Compound; Symmetry; Case; Functional; Result
monoclinic Fe2Ag3B; P21/m; -; r2SCAN; "density 9.19 g/cm³; energy above competing phases 174 meV/atom; cohesive energy 3.97 eV/atom; states at Fermi level 0.43 per eV per atom"
cubic Ni3Al3Si4; Im-3m; -; r2SCAN; "density 4.61 g/cm³; energy above competing phases 134 meV/atom; cohesive energy 4.68 eV/atom; states at Fermi level 0.15 per eV per atom"
orthorhombic ordered W0.5Mo0.5S2; Pmma; -; rev-vdW-DF2; "density 6.28 g/cm³; energy above competing phases -2 meV/atom"
cubic Cs2Sr2W3O12; P213; no spin; r2SCAN; "density 4.60 g/cm³; cohesive energy 5.96 eV/atom"
tetragonal Li5BeVSiO8; P-42m; -; r2SCAN; "density 2.78 g/cm³; energy above competing phases 80 meV/atom; cohesive energy 5.35 eV/atom"
TiMoAl2Si2; Amm2; -; r2SCAN; "density 4.82 g/cm³; energy above competing phases 68 meV/atom; cohesive energy 4.92 eV/atom; states at Fermi level 0.24 per eV per atom"
TiNiSi-type LaPdSn; -; -; r2SCAN; "density 8.20 g/cm³; energy above competing phases 14 meV/atom; cohesive energy 4.74 eV/atom; states at Fermi level 0.80 per eV per atom"
Ba7Cu4HgIr4O24; P2; -; r²SCAN+U; density 8.03 g/cm³